DFT results

Formula; Space group; System; Method; Remark; Result
cubic CdAuIn; F-43m; -; MS-PBEl; -; D(E) averaged from about 0.4 eV below to about 0.4 eV above EF 0.332 states/eV per atom
CaMgTi4O8; Amm2; -; BEEF-vdW; -; E_form -2.92 eV/atom
SrMgAgAl2; Imm2; neutral Mg-on-Sr antisite, 25-atom cell; rev-vdW-DF2; -; D(E) averaged from about 0.4 eV below to about 0.4 eV above EF 0.452 states/eV per atom
trigonal Pt2Pd7; P-31m; -; HSE06; doubtful: it includes the strain energy of another functional's geometry; E_form -0.02 eV/atom
cubic BNbO4; F-43m; P substituting for O, 1 in every 16 substituted; optB86b-vdW; doubtful; calculated maximum bandgap in the neighbourhood of the Fermi energy 1.488 eV
monoclinic Mg2Cd4Se2S3Te; Cm; -; PBEsol; -; calculated bandgap 0.80 eV
tetragonal ordered MgS0.5Te0.5; I-42d; neutral Te-on-S antisite defect, 32-site supercell, all Δμ = 0 relative to the elemental phases; PET-MAD-S 1.6+D3(BJ) (machine-learned potential); -; defect formation enthalpy ΔHf 1.48 eV
2H-gallium arsenide; -; Ti substituting for Ga, 1 in every 24 substituted; r2SCAN; -; "cell parameter a 4.001 Å; unit-cell edge length c 6.597 Å; ⟨d⟩ from the doped site to its 4 NNs 2.504 Å; relative change in volume per atom 0.582 %"